Computed values

| Crystal | Space group | System | measured | Functional | Result |
|---|---|---|---|---|---|
| Sr3TiMoO7 | I4mm | +2% biaxial strain in the (100) plane | - | PET-OMat-S (machine-learned potential) | mean atomic volume 14.1 A^3/atom |
| CrSi | P213 | - | - | MS2 | DOS within ~0.2 eV of EF 0.911 states/eV per atom |
| Ga3Zn | Pm-3m | - | - | PBEsol | theoretical density 6.804 g/cm³; avg. NN distance rNN 2.872 angstrom; a-axis lattice constant 4.062 angstrom; avg. NN distance at the Ga site (12 neighbors) 2.872 angstrom |
| HfCo6Ge4Si2 | P-6m2 | - | - | PET-OMat-S (machine-learned potential) | formation energy per atom -0.40 eV per atom |
| YScO3 | P63/mmc | - | YScO3 (phase not stated): band gap = 5.8 eV (film, co-sputtered on Ge) | GW (G0W0@PBEsol) | calculated energy band gap 5.39 eV |
| Hf2VSnSe8 | P-3m1 | shear strain of +3% between the [11-20] and [1-100] directions | - | PBE+D3(BJ) | avg. NN distance rNN 2.627 angstrom; shortest Hf–X distance (X in the first shell) 2.649 angstrom; longest Hf–neighbour distance in the first coordination sphere 2.673 angstrom |
| δ-TiN | - | +1.6% [001] uniaxial strain, lateral dimensions fixed | - | MEAM (force field) | E(ε) − E(0) 4.759 meV/atom; stress along the uniaxial loading direction (positive for tension) 9.718 GPa |
| ordered Ta0.5Nb0.5P | Cm | - | - | WC | formation energy per atom -1.06 eV per atom |
| Y2Sc2InN5 | Cm | - | - | PBEsol | mean atomic volume 12.8 A^3/atom |
| SnSi5 | P-6m2 | same cell size and shape as GeSi5 | - | r2SCAN | DOS within ~0.4 eV of EF 0.093 states/eV per atom |
| Ga6PAs4Sb | R3 | - | - | PBE | theoretical density 4.990 g/cm³; avg. NN distance rNN 2.464 angstrom; a-axis lattice constant 7.058 angstrom; c lattice constant 20.15 angstrom; avg. NN distance at the Ga site (4 neighbors) 2.506 angstrom |
| RbCrTe2O8 | P321 | - | - | PBE+U | formation energy per atom -1.59 eV per atom |